Calculated properties

Crystal & Symmetry & Case & Theory & Remark & Result \\
\hline
IrCoAl4 & P4/mmm & - & LDA & - & density of states N(E) averaged over approximately E$_F$ ± 0.2 eV 0.376 states/eV per atom \\
AlZr$_2$Hf & #225 & constrained to the HfZr$_2$Ga lattice & PBE & - & density of states N(E) averaged over approximately E$_F$ ± 0.2 eV 1.369 states/eV per atom; mean Fermi velocity ⟨v$_F$⟩ 2.584 10⁵ m/s \\
Ga$_4$N$_3$Bi & #115 & - & LAK & - & density of states N(E) averaged over approximately E$_F$ ± 0.2 eV 0.239 states/eV per atom \\
AlLa$_2$As$_3$ & #187 & at p = 2 GPa & PBE & - & density of states N(E) averaged over approximately E$_F$ ± 0.2 eV 0.454 states/eV per atom \\
vanadium diselenide (VSe$_2$) & #166 & - & PBE+D3(BJ) & - & density of states N(E) averaged over approximately E$_F$ ± 0.2 eV 0.641 states/eV per atom; mean Fermi velocity ⟨v$_F$⟩ 3.346 10⁵ m/s; degree of spin polarisation around E$_F$ -2.74 %; maximum local spin moment 0.456 μB; unscreened plasma energy averaged over polarisation directions 3.332 eV; intraband plasma energy for polarisation parallel to the basal plane 3.975 eV \\
hafnium nitride (HfN) & #194 & - & PBEsol & doubtful: the k-mesh, or the interpolation on it, may be too coarse & density of states N(E) averaged over approximately E$_F$ ± 0.2 eV 0.267 states/eV per atom; mean Fermi velocity ⟨v$_F$⟩ 6.514 10⁵ m/s \\
NiAs-type SnAu & - & uniaxially strained by +1% along [11$\bar{2}$0] & PBEsol & - & density of states N(E) averaged over approximately E$_F$ ± 0.2 eV 0.323 states/eV per atom; mean Fermi velocity ⟨v$_F$⟩ 11.37 10⁵ m/s; E$_{strained}$ − E$_{unstrained}$ 0.077 meV per atom; uniaxial stress σ (positive in tension) 0.265 GPa \\
VReS2Te2 & P-6m2 & +1.5% (0001) biaxial strain, out-of-plane dimension fixed & rev-vdW-DF2 & - & density of states N(E) averaged over approximately E$_F$ ± 0.2 eV 0.781 states/eV per atom; E$_{strained}$ − E$_{unstrained}$ 5.077 meV per atom; half-trace of the in-plane stress tensor (compression negative) 2.269 GPa \\
MoWZr$_2$N$_4$ & #8 & - & LDA (VWN) & - & density of states N(E) averaged over approximately E$_F$ ± 0.2 eV 0.319 states/eV per atom \\
FeNiTe2 & P-3m1 & - & r²SCAN & - & density of states N(E) averaged over approximately E$_F$ ± 0.2 eV 0.854 states/eV per atom; mean Fermi velocity ⟨v$_F$⟩ 3.194 10⁵ m/s \\
ReSSe & - & nanosheet, constrained to the VSSe lattice & r²SCAN & - & density of states N(E) averaged over approximately E$_F$ ± 0.2 eV 0.343 states/eV per atom \\
NiBe & #221 & biaxial ε$_∥$ = -0.8%, (001) plane & PBEsol & - & density of states N(E) averaged over approximately E$_F$ ± 0.2 eV 0.451 states/eV per atom; mean Fermi velocity ⟨v$_F$⟩ 4.793 10⁵ m/s; E$_{strained}$ − E$_{unstrained}$ 0.249 meV per atom; half-trace of the in-plane stress tensor (compression negative) -1.022 GPa \\
TeMoN$_2$Br$_2$ & #187 & - & PBE & doubtful & density of states N(E) averaged over approximately E$_F$ ± 0.2 eV 0.440 states/eV per atom; maximum local spin moment 0.334 μB \\
ZnSnO$_2$ & #166 & at p = 12 GPa & PBEsol & - & density of states N(E) averaged over approximately E$_F$ ± 0.2 eV 0.146 states/eV per atom \\
HfVCN & #160 & - & PBEsol & - & density of states N(E) averaged over approximately E$_F$ ± 0.2 eV 0.438 states/eV per atom; mean Fermi velocity ⟨v$_F$⟩ 4.105 10⁵ m/s \\
Pd$_2$LaGe$_2$ & #139 & - & PBEsol & - & density of states N(E) averaged over approximately E$_F$ ± 0.2 eV 0.556 states/eV per atom \\